First-principles data

BeZn2Te3 [Imm2] by HSE06 hybrid DFT -> calculated VBM–CBM gap 2.78 eV
ZrSeTe [P2₁/m], two-dimensional structure, 2 ML by rVV10 -> calculated VBM–CBM gap 0.00 eV
LiPoO₂Br [P2₁/m], (001) slab, 14.4 Å thick film by DFT (PBEsol) -> calculated VBM–CBM gap 1.78 eV
Sc₅In₂Al [I4/mmm], (100) slab, 4.5 Å thick film by HISS -> calculated VBM–CBM gap 0.00 eV